First-principles data

theta-TaN, tantalum-site vacancy adjacent to a germanium-for-tantalum substitution, in the lowest-energy configuration along its migration path
functional: PBEsol
remark: a rival form or path lies close; not checked against measurements
lowest principal value of the elastic dipole (positive if it expands the crystal): -12.5 eV
middle principal value of the elastic dipole (positive if it expands the crystal): -1.8 eV
highest principal value of the elastic dipole (positive if it expands the crystal): -1.8 eV

the gas-phase dissociative electron attachment e⁻ + GeH3Ph → GeH2Ph⁻ + H
functional: r²SCAN-D4//ωB97X-D3(BJ)
remark: not checked against measurements
thermochemical threshold energy at 0 K: 1.67 eV

low-density amorphous structure of InGaZnO$_4$ at 4.75 grams per cubic centimetre, O atom (bonded to 1 In and 2 Zn at 1.89 to 2.03 Å), pristine structure from quench run 7
functional: r2SCAN
remark: such values missed their lab check; a learned potential made the glass
quadrupole coupling C_Q of ¹⁷O: 5.52 MHz
field-gradient asymmetry η: 0.41

wurtzite AlN with Mg on 12.5% of the cation sites and Zr on 12.5% of the cation sites, stress-free, one quasi-random Al36Mg6Zr6N48 cell
functional: r²SCAN+rVV10
remark: not checked against measurements
lattice constant a: 3.215 Å
lattice constant c: 5.002 Å

aqueous conversion of [In(OH)(H2O)5]²⁺ (octahedral, singlet) to [In(OH)(H2O)6]²⁺ (pentagonal bipyramidal, singlet), H₂O(l) used to balance the equation
functional: LC-ωPBE-D3(BJ)/SMD//B3LYP-D4 with no outer waters
remark: not checked against measurements
standard Gibbs energy change at 25 °C: 23.0 kJ/mol

intermediate formed when Al(CH$_3$)$_2$Cl undergoes gas-phase ligand exchange with AlH$_3$ to yield AlH(CH$_3$)Cl and AlH$_2$(CH$_3$), singlet, both breaking and forming bonds present
functional: PW6B95-D3(BJ)//ωB97X-D3(BJ)
remark: not checked against measurements
enthalpy at 298 K relative to the separated reactants: -111.9 kJ/mol

H-covered Ge(001)-2×1, reaction GeH4(g) + H* → GeH3* + H2(g) (exchange with a surface group; the molecule's Ge atom gives one of its own H atoms to the leaving group, and takes the surface's) at a surface Ge atom, 2.56 nm² surface cell
functional: HSE06-D3(BJ)//r²SCAN+rVV10
remark: not checked against measurements; a lower path may exist
activation barrier (from the adsorbed state): 2.15 eV
transition-state energy (relative to the separated reactants): 1.83 eV
reverse barrier (from the adsorbed products): 2.44 eV
overall barrier (largest rise from any state to a later one, desorption included): 2.15 eV

reaction 2 MoOCl4(g) + 7/2 SiH3N(CH3)2(g) → MoSi2(s) + MoO2Cl2(g) + 3/2 SiCl4(g) + 7/2 CH3NCH2(g) + 7 H2(g)
functional: rev-vdW-DF2
remark: this method missed its lab check, putting depositions too far uphill
electronic reaction energy: -0.26 eV
reaction free energy with each gas at 1 bar (200 °C): -5.32 eV
reaction free energy with each gas at 1 bar (300 °C): -6.20 eV
reaction free energy with each gas at 1 bar (400 °C): -7.08 eV

slab model of the orthorhombic Pca21 ZrO$_2$ (011) surface (free-standing, 8 cation layers), polar axis ∥ c, double-sided H$_2$O adsorption at 1 per 38 Å² per face
functional: r²SCAN+rVV10
remark: this method missed its lab check; includes the effect of the field from its faces' net charge; it may have no barrier to the lower form; rough, as the bare film leaves this phase; only metastable
energy change from the bare film (per H2O taken up, negative if favorable): -1.078 eV

a-SiO$_2$ with F at an areal density of 4.1 × 10¹⁴ cm⁻², etch step (*O)SiF3 + CF2(g) → SiF3-CF2-*O (CF2 inserting into the Si-O back bond; once the site has reacted with 1 HF), at a site with one Si that starts bonded to F at 1.56, F at 1.57, F at 1.57 and O at 1.61 Å, whose 1.61 Å bond breaks, 1.45 nm² cell
functional: HSE06-D3(BJ)//r²SCAN+rVV10 with a CCSD(T) cluster correction
remark: not checked against measurements; one patch of a glass that a learned potential made; one site of one small amorphous model; the surface is metastable, as it has a lower form
adsorption energy before reaction (negative if bound): -0.16 eV
reaction energy (from the separated reactants to the product): -0.64 eV

single Cl atom inserted into amorphous TaN, mean over sampled cells, zero-point vibrations neglected
functional: RPBE on rescaled r²SCAN geometries
remark: not checked against measurements; a most stable site has a host atom moved to another place, and a lower one may have been missed; the glass itself settled at a site, which makes this unsure; a learned potential made the glass
solution energy at the most stable site (per atom, from Cl2 gas): -0.18 eV

reaction Sc(Me-amd)Cp2* → ScCp2* + Me-amd* on Al/Sc-terminated Al3Sc(111), Me-amd: N,N'-dimethylacetamidinate
functional: RPBE//rev-vdW-DF2
remark: this method puts whole depositions too far uphill
reaction energy (each species adsorbed separately): 0.57 eV

clean W(110) surface, Si atom (bonded to O and 3 C) of intact adsorbed SiMe3(OMe), adsorbed at a surface density of 0.88 × 10¹⁴ per cm²
functional: r²SCAN on r²SCAN+rVV10 geometries
remark: the hole is probably overscreened in this small cell
Bader charge of Si (with the core hole, counting its charge): 2.15 e
adsorbate's gain of Bader electrons with the core hole (which overstates the charge transfer): 0.38

an extra Mo atom in amorphous Nb2O5, charge +6, mean over cells
functional: DD-PBE0 on r²SCAN geometries
remark: not checked against measurements; a learned potential made the glass; a saddle is unconfirmed; a lower path may be missing
barrier to migrate 10 Å from its lowest site: 4.54 eV

Si (Fd$\bar{3}$m), ordered alloy with germanium at a site fraction x = 1/2 on the silicon sublattice, cell formula SiGe, SG F$\bar{4}$3m, charge 0
functional: r2SCAN
mean lattice constant a (of the host's cell): 5.546 Å
volume change per Ge atom (from the pure host): 2.4 Å³

CH3C(C)CH2 adsorbed on Ru(0001)
functional: optB88-vdW//rev-vdW-DF2
remark: the same calculation in rev-vdW-DF2 missed its lab check
formation energy (against CH4(g) and H2(g)): 2.66 eV

Cu2O(100) with 5.6 bridging OH per nm² (a model of copper's native oxide), reaction [C5H7O2]* + Ru(EtCp)2 → EtCp* + [C5H7O2]Ru(EtCp)* (Ru(EtCp)2 = bis(ethylcyclopentadienyl)ruthenium) at a full inhibitor layer of acetylacetone (enol) (bound by Hacac + OH* → C5H7O2* + H2O; 2.8 per nm²), 1.43 nm² cell, gas at 10 Pa
functional: transition-state theory on optB88-vdW//r²SCAN+rVV10
remark: not checked against measurements; from a constrained structure, not a true saddle; the constraint may raise the top; the product can fall back, so it assumes a further step that takes 1 s; with estimated vibrations
log10 of the net rate per site in s⁻¹, ignoring competing reactions (150 °C): -32.1
log10 of the net rate per site in s⁻¹, ignoring competing reactions (250 °C): -28.5
log10 of the net rate per site in s⁻¹, ignoring competing reactions (350 °C): -26.1

bare Ir(111), C atom (in C14H17Ru; bonded to 3 H and C) of the adsorbed product of the step Ru(EtCp)2 → C14H17Ru* + H* (Ru(EtCp)2 dissociates at a C-H bond of an ethyl's CH3), coverage 0.98 per nm²
functional: RPBE ΔSCF on r²SCAN+rVV10 geometries
remark: its lab check passed, but had no case like this; the product may have lower forms
core-level C 1s binding energy (from the Fermi level, calibrated to one measured line): 284.57 eV

clean α-Al$_2$O$_3$(0001) surface, surface Al atom (bonded to 3 O, and to N of the adsorbate; 0.3 Å above the adsorbate-free surface's top heavy atom; one of 2 alike) beside intact adsorbed SiH(NMe2)3, adsorbed at a surface density of 0.73 × 10¹⁴ per cm²
functional: r²SCAN ΔSCF on r²SCAN+rVV10 geometries
remark: its lab check passed, but had no case like this; its calibration, in a metal, may not carry over
core-level Al 2p3/2 binding energy (from the vacuum level of the adsorbate-free surface, calibrated to one measured line): 78.35 eV

LaNi2Si2 (I4/mmm), r2SCAN structure
functional: r2SCAN
ballistic conductance per area (across the (001) plane): 0.633 ×10¹⁵ S/m²
ballistic conductance per area (across the (100) plane): 0.621 ×10¹⁵ S/m²
ballistic conductance per area (across the (110) plane): 0.590 ×10¹⁵ S/m²
ballistic conductance per area (across the (101) plane): 0.663 ×10¹⁵ S/m²
ballistic conductance per area (across the (111) plane): 0.621 ×10¹⁵ S/m²

single O vacancy in the near-interface region of an amorphous Al$_2$O$_3$/($\bar{2}$01)-oriented β-Ga$_2$O$_3$ structure, 1.1 Å into the amorphous Al2O3 from interface 1, total charge +2, reaction: H in the O vacancy + H on a nearby anion → the vacancy + H2
functional: HISS
remark: one path at one site in one model; the reactants have a lower arrangement; not checked against measurements
forward barrier: 0.51 eV

anatase TiO2 with 1 Be for Ti and 2 Ta for Ti in 16 formula units, lowest arrangement found, stress-free, space group P1, the ideal anatase cell's axes a ≤ b
functional: PBEsol on r²SCAN+rVV10 geometries
remark: not checked against measurements
mean Born effective charge of Be along a: 2.13 e
mean Born effective charge of Be along b: 2.57 e
mean Born effective charge of Be along c: 2.29 e
mean Born effective charge of O along a: -3.14 e
mean Born effective charge of O along b: -3.10 e
mean Born effective charge of O along c: -2.75 e

protolysis reaction TiCl$_4$(g) + (CH$_3$)$_3$CNH$_2$(g) → Ti((CH$_3$)$_3$CNH)Cl$_3$(g) + HCl(g)
functional: r²SCAN-D4//ωB97X-D3(BJ)
remark: the same calculation in ωB97M-V missed its lab check on transition metals' reaction enthalpies
reaction enthalpy at 298 K: 41.6 kJ/mol

Ta$_2$N (P$\bar{3}$1m), tin-for-nitrogen substitution, lowest-energy inequivalent site, rich limits bounded by the elemental phases or spontaneous vacancy formation, competing compounds not considered
functional: RPBE on r²SCAN geometries
remark: not checked against measurements
solution energy (Ta-rich, Sn from bulk Sn): 7.05 eV
solution energy (N-rich, Sn from bulk Sn): 9.40 eV